DFT results

formula	space group	system	method	remark	result
zircon (ZrSiO₄)	-	P_Si-N_O, charge state -2	r2SCAN	such values missed their lab check	initial-state EB(defective) − EB(pristine) for O 1s, averaged over 2 atoms 1.9 Å from the defect center -0.26 eV; O 1s binding energy shift relative to defect-free bulk in the initial-state approximation (single atom 2.3 Å from the defect centre) -2.16 eV; Si 2p binding energy shift relative to defect-free bulk in the initial-state approximation (single atom 2.9 Å from the defect centre) -0.64 eV; initial-state EB(defective) − EB(pristine) for O 1s, averaged over 2 atoms 3.1 Å from the defect center -0.84 eV; oxygen 1s initial-state chemical shift in binding energy, referenced to the perfect lattice and averaged over the 2 atoms in the lower-valued of 2 distinct sets lying 3.3 Å from the centre of the defect -0.67 eV; O 1s BE shift vs. defect-free bulk in the initial-state approximation (single atom 3.3 Å from the defect centre, higher-valued of 2 environments at this distance) -0.63 eV
argutite (germanium dioxide)	-	Ga_Ge-F_O, charge state 0	r2SCAN	such values missed their lab check	mean initial-state O 1s binding energy shift from the pristine crystal for 2 atoms at 2.9 Å from the defect centre, 2nd highest in value of 3 inequivalent sets there 0.09 eV; initial-state ΔEB(O 1s) w.r.t. perfect crystal (mean of 2 atoms at r = 2.9 Å from defect center, highest-valued of 3 site types at this r) 0.16 eV; initial-state EB(defective) − EB(pristine) for O 1s, averaged over 2 atoms 3.5 Å from the defect center 0.17 eV; O 1s binding energy shift relative to defect-free bulk in the initial-state approximation (single atom 3.6 Å from the defect centre) 0.11 eV; Ge 2p binding energy shift relative to defect-free bulk in the initial-state approximation (single atom 3.6 Å from the defect centre) -0.22 eV; O 1s binding energy shift relative to defect-free bulk in the initial-state approximation (single atom 4.6 Å from the defect centre) 0.33 eV
monoclinic zirconia	#14	V_O-Sr_Zr, defect charge 0, O site with CN = 3, host d(O–Zr) = 2.05–2.16 Å	r2SCAN	such values missed their lab check	O 1s binding energy shift relative to defect-free bulk in the initial-state approximation (single atom 2.4 Å from the defect centre) -0.24 eV; O 1s binding energy shift relative to defect-free bulk in the initial-state approximation (single atom 2.5 Å from the defect centre) -0.65 eV; initial-state ΔEB(O 1s), defective minus perfect crystal, for a single atom 2.6 Å from the defect centre (lower signed value of 2 site types there) -0.41 eV; O 1s BE shift vs. defect-free bulk in the initial-state approximation (single atom 2.6 Å from the defect centre, higher-valued of 2 environments at this distance) 0.36 eV; O 1s binding energy shift relative to defect-free bulk in the initial-state approximation (single atom 2.7 Å from the defect centre) -0.32 eV; initial-state O 1s core-level binding energy shift relative to pristine bulk for an atom 3.0 Å from the defect center (3rd highest value among 3 inequivalent site types at that distance) 0.07 eV
beta-gallium oxide	-	In_Ga-Hf_Ga, defect charge +1, Ga site with CN = 6, host d(Ga–O) = 1.94–2.07 Å	r2SCAN	such values missed their lab check	initial-state ΔEB(O 1s), defective minus perfect crystal, for a single atom 3.4 Å from the defect centre (lower signed value of 2 site types there) 0.15 eV; O 1s BE shift vs. defect-free bulk in the initial-state approximation (single atom 3.4 Å from the defect centre, higher-valued of 2 environments at this distance) 0.24 eV; O 1s binding energy shift relative to defect-free bulk in the initial-state approximation (single atom 4.7 Å from the defect centre) 0.50 eV